First-principles data

Within WC, a (110)-cut slab of CoFe (about 8 Å thick, with Mn for the outermost Fe) is found to have a net magnetic moment of 2.27 μB per atom.

Within SevenNet-l3i5 (machine-learned potential), TiIr [Cmcm] is found to have a formation energy of -0.87 eV per atom.

Within r²SCAN, the Zr_Ti defect in TiS [I4₁md] (1 in 18) is found to have a computed gap between filled and empty levels of 0.000 eV.

Within HSE06, Ag3Ga2AlSeS5 [P1] is found to have a computed band gap of 2.41 eV.

The Na_Sn× defect in Na₁₀SrSn₁₂ [I4̄3m] (46-atom cell, from the pure elements) was studied in MACE-MPA-0 (machine-learned potential), where its formation energy equals 0.48 eV.

Mg₂CuAl [P4mm] was studied in MACE-MPA-0 (machine-learned potential) (remark: without LO-TO splitting), where its highest zone-center phonon frequency equals 238 cm⁻¹.

Within LAK, the (010) surface plane of GaAl₄P₄As [Cm] (5.8 Å film) is found to have an ionization potential of 5.81 eV.

The V_Hf× defect (site 2 of 2) in Hf₄GeC₂S [P6̄m2] (32-atom cell, from the pure elements) was studied in PET-OMAD-S (machine-learned potential), where its formation energy equals 4.79 eV.

Within HSE06, the Ge_Si defect (site 4 of 4) in Nb₄IrPd₃Si₄ [Pm] (1 in 8) is found to have a density of states within about 0.4 eV of the Fermi level of 0.380 states/eV per atom.

The (010) surface of Mg3RhGa2 [Immm] (8.8 Å film) was studied in PBEsol, where its work function equals 4.18 eV.

Within SOGGA, the (010) surface of MgNi5 [Cmmm] (10.7 Å film) is found to have a density of states within about 0.2 eV of the Fermi level of 1.423 states/eV per atom, a spin polarisation near the Fermi level of -70.78 % and a largest spin moment on one atom of 0.584 μB.

Within HSE06, the (11-20) surface of Ni3Cu [R-3m] (7.4 Å film) (remark: doubtful: it includes the strain energy of another functional's geometry) is found to have a surface energy of 1.84 J/m².

Within PBEsol, a neutral Ni vacancy (site 1 of 3) in PdNi3N [C2/m] (30-atom cell) is found to have a density of states within about 0.4 eV of the Fermi level of 1.166 states/eV per atom.

The Ag_Ni defect in BaNi₂Al₉ [P6/mmm] (1 in 4) was studied in rev-vdW-DF2, where its density of states within about 0.4 eV of the Fermi level equals 0.375 states/eV per atom.

The Mg_Al× defect in NaMg₂AlS₄ [I4̄2m] (64-atom cell) was studied in r²SCAN, where its net spin moment of the cell equals 1 μB and its largest spin moment on one atom equals 0.137 μB.

Within vdW-DF-C09, the Hf_Nb defect (site 3 of 3) in TaNb₅Mo₆ [C2/m] (1 in 10) is found to have a density of states within about 0.4 eV of the Fermi level of 0.782 states/eV per atom.